r2SCAN+D3(BJ) run on YOBr in P4/nmm, on the lattice of SbOBr finished: effective mass of electrons = 0.65 m_e
PBEsol+DMFT run on CaPtFeGe2 in I-4m2, constrained to the CaCuFeGe2 lattice finished: maximum dynamically screened moment of a d shell in the paramagnetic state = 0.593 μB, largest equal-time local magnetic moment of any d shell = 1.849 μB, effective mass enhancement = 1.499
DFT (r2SCAN) run on Mg5BeSSe5 in R3 finished: minimum optical phonon frequency ω_min at the Γ point (imaginary modes negative) = 65.82 cm⁻¹
DFT (r2SCAN) run on Mg2Zn3STe4 in R3m finished: hole effective mass (harmonic mean over directions) = 0.327 m_e
EAM (force field) run on Ti3Co2Cu2 in I4/mmm, under 3 GPa pressure finished: volume = 13.7 Å³ per atom
DFT (r2SCAN) run on CdSe in R3m finished: Hill-averaged shear modulus G_H = 15.07 GPa, Young's modulus E in the Hill approximation = 41.22 GPa, elastic stiffness coefficient c11 = 73.69 GPa, elastic stiffness coefficient c12 = 44.10 GPa, elastic stiffness coefficient c13 = 37.45 GPa; vs measured: CdSe (P63mc): shear modulus = 15 GPa (polycrystal, 298 K), Young's modulus = 42 GPa
HISS+SOC run on TaV2Ni6Mg3 in Cmmm finished: near-Fermi-level density of states (DOS, window half-width ≈ 0.4 eV) = 0.381 states/eV per atom
PBEsol+U run on Zn3HgS3Se in Amm2 finished: volume = 21.1 Å³ per atom
DFT (PBEsol) run on WSn2 in Fddd (remark: without LO-TO splitting) finished: maximum zone-center phonon frequency (no LO-TO splitting) = 220 cm⁻¹
DFT (r2SCAN) run on Zn4S2SeTe in Pm finished: volume = 22.5 Å³ per atom
DFT (r2SCAN) run on MgHgTe2 in Pmn21, +1.5% strain along the [010] axis, no transverse cell relaxation finished: computed electronic band gap = 0.89 eV
HSE06+D3(BJ) run on C26H20N2O4Se4 in C2/c, constrained to the C26H20N2O4S4 lattice finished: computed minimum direct band gap = 1.671 eV
MACE-MPA-0 (machine-learned potential) run on Sc4AsS4 in I4/m finished: minimum optical phonon frequency ω_min at the Γ point (imaginary modes negative) = 79.23 cm⁻¹
HSEsol run on Hf2ZrS4Te2 in P3m1 finished: computed electronic band gap = 0.00 eV
DFT (PBEsol) run on Sn3Ge5 in R3m finished: volume = 27.2 Å³ per atom
hybrid DFT (HSE06) run on VMoF6 in P4/mmm, P4/mmm atomic arrangement with 67% mixed pairs finished: total magnetic moment per atom = 0.62 μB per atom